Computed values

| Crystal | Symmetry | System | Method | Remark | Result |
|---|---|---|---|---|---|
| gas-phase dissociative electron attachment e⁻ + MgH(tBu) → Mg(tBu) + H⁻ | - | - | CCSD(T)//ωB97X-D3(BJ) | not checked against measurements | thermochemical threshold at 0 K 2.15 eV |
| (101) face of alpha-cristobalite SiO2 carrying 4.9 hydroxyls per square nanometre as single silanols | - | surface O atom (bonded to H and Si, and to Hf of the adsorbate; level with the adsorbate-free surface's top heavy atom) beside the adsorbed product of the step O-Hf(OMe)3* + H2S → O-Hf(OMe)2(SH)* + MeOH (earlier: Hf(OMe)4 monomer binds at O-H and loses OMe as MeOH), 0.61 nm⁻² coverage | HSE06 ΔSCF on r2SCAN+rVV10 geometries | its lab check passed, but had no case like this; the product may have lower forms | O 1s core ionization energy (relative to the vacuum level of the surface with no adsorbate, calibrated using one experimental peak) 539.38 eV; EB(O 1s) − EB(substrate O 1s) 1.43 eV |
| InGaZnO4 (amorphous, 6.9 surface OH per nm²) | - | Cl atom (bonded to Ga of the surface) of reacted MoO2Cl2 (split into ClMoO2 (on O) and Cl (on Ga)), 0.86 nm⁻² coverage | r2SCAN+rVV10 | one small patch, and a learned potential made the glass; the surface is metastable, as it has a lower form; other products may be lower | distance from adsorbate Cl to the bonded surface Ga atom 2.18 Å; height along the surface normal, measured from the adsorbate-free slab's topmost heavy atom 1.0 Å |
| Ru(0001), with a full layer of H in fcc hollows | - | reacted HfCp(NMe2)3 (turned into C11H24HfN3 (with H from the slab, with no bond to the surface)), coverage 0.99 per nm² | r2SCAN on r2SCAN+rVV10 geometries | other products may be lower | surface work function in the presence of the adsorbate 2.49 eV |
| clean Si(001)-2×1, strained by +3.0% in its plane | - | reaction Ge2H6(g) → GeH3* + GeH3* (dissociative adsorption; the two halves go to facing atoms of two dimer rows) at whichever two nearby dimer atoms give the lowest path (bare Si and bare Si), 2.51 nm² cell | r2SCAN+rVV10 | this method missed its lab check on barriers; the path was followed in a higher electronic state | transition-state energy relative to the adsorbed state 0.59 eV; ETS relative to separated reactants -0.12 eV; reverse barrier height Eb,rev 2.41 eV; overall reaction barrier, maximum energy rise from any state to a subsequent state 0.59 eV |
| amorphous Si3N4 with 4.3 NH2 and 4.3 NH per nm² | - | reaction N-H* + Mo(NtBu)2(NMe2)2 → N-Mo(NtBu)2(NMe2)* + HNMe2 (Mo(NtBu)2(NMe2)2 = bis(tert-butylimido)bis(dimethylamido)molybdenum) at a full inhibitor layer of acetic acid (bound by AcOH + NH2* → C2H3O2* + NH3; 4.3 per nm²), 1.16 nm² cell, gas at 10 Pa | transition-state theory on rev-vdW-DF2//r2SCAN+rVV10 | not checked against measurements; an unconfirmed saddle; crowded by its periodic images; its edge-sharing tetrahedra may be unusually reactive; one patch of a glass that a learned potential made; the slab has a lower form; with estimated vibrations | Arrhenius Ea of the reaction from the adsorbed state at 250 °C 2.28 eV; log10 of the surface reaction rate constant relative to the adsorbed state, k in s⁻¹, T = 250 °C -11.3 |
| m-ZrO2(-111) hydroxylated with 4.5 bridging OH nm⁻² | - | tetrakis(dimethylamido)hafnium adsorbed on a full inhibitor layer of (dimethylamino)trimethylsilane (bound by SiMe3(NMe2) + H* → SiC3H9* + C2H7N; 3.0 per nm²), less one molecule per cell,, 1.33 nm² supercell | optB88-vdW//r2SCAN+rVV10 | not checked against measurements; includes a rearrangement of the surface | energy of molecular adsorption, with negative values meaning bound -0.95 eV |
| hafnium(IV) oxide | Pca2_1 | nearest-neighbor Si_Hf–O_i pair, lowest-energy structure taken separately for each charge | HSE06 | not checked against measurements | ε(0/-2) − E_VBM at ΔV/V = -1.5% (hydrostatic) 2.358 eV; ε(0/-2) − E_VBM at ΔV/V = +1.5% (hydrostatic) 2.287 eV; (0/-2) charge transition level above the VBM at -2% biaxial strain in the (001) plane 2.045 eV; (0/-2) charge transition level above the VBM at +2% biaxial strain in the (001) plane 2.474 eV; defect level E(0/-2) − Ev, uniaxially stressed along [100] to -1% strain 2.295 eV; defect level E(0/-2) − Ev, uniaxially stressed along [100] to +1% strain 2.347 eV |
| polar o-HfO2 with 6.25% of the cations replaced by Yb and 1.56% of the O sites left vacant as compensation | - | zero external stress, random alloy modelled by one Hf30Yb2O63 SQS | r2SCAN+rVV10 | not checked against measurements | ε∞ (mean) 4.67 |
| 4H-carborundum | - | nearest-neighbor O_C–O_i pair, 4H polytype, charge +1, spin 1/2, on the hexagonal site of C, about Cs symmetry, nucleus: O with 3 Si at 1.75 to 1.80 Å, part of the defect, 2.75 Å from the atom with the most spin | HSE06 | this charge is never the stable one | smallest-magnitude principal value of the ¹⁷O hyperfine tensor -105 MHz; intermediate-magnitude principal value of the ¹⁷O hyperfine tensor -106 MHz; ¹⁷O HFC principal value Aii (greatest in magnitude) -126 MHz; core spin-polarisation contribution to A_iso(¹⁷O) 3.36 MHz |
| H/Co(0001) (θ = 1 ML, fcc hollows) | - | HfCl4 adsorbed, 0.84 nm² supercell | RPBE//r2SCAN+rVV10 | not checked against measurements | energy of molecular adsorption, with negative values meaning bound 0.27 eV |
| amorphous In-Ga-Zn oxide (In:Ga:Zn = 2:1:1) | - | In atom (neighbours O at 2.12, 2.22, 2.23, 2.26, 2.31 and 2.31 Å; nearest metal Zn at 3.17 Å; 4.57 Å from the defect) at an O vacancy (charge +1; the missing O was bonded to 3 In and 1 Ga; nearest metals In at 1.9 Å, In at 2.0 Å, Ga at 2.4 Å, In at 2.8 Å and Zn at 3.3 Å) | LAK on r2SCAN geometries | a learned potential made the glass; it may ionize in a larger cell; this form is never the stable one in HSE06 | atomic s spin population ρs in the PAW sphere 0.005 electrons; atomic p spin population (PAW sphere) 0.002 electrons; d contribution to the atomic spin moment inside the PAW sphere 0.001 electrons |